Q: What does r2SCAN give for a (11-20)-oriented MgTi2C surface (R3m) (film thickness 6.1 Å)?
A: The γ_surf is 2.13 J/m^2.

Task: estimate the HSE06 result for a (100)-oriented V3Mo surface (Immm) (film thickness 9.0 Å) (remark: doubtful: it includes the strain energy of another functional's geometry).
Answer: γ_surf 3.03 J/m^2

Q: What does LDA give for a (110)-oriented CaY2Se4 surface (Imma) (film thickness 11.6 Å) (remark: doubtful: it includes the strain energy of another functional's geometry)?
A: The γ_surf is 0.55 J/m^2.

Task: estimate the r2SCAN result for a (100)-oriented Nb3Rh7 surface (C2/m) (film thickness 20.6 Å).
Answer: γ_surf 2.46 J/m^2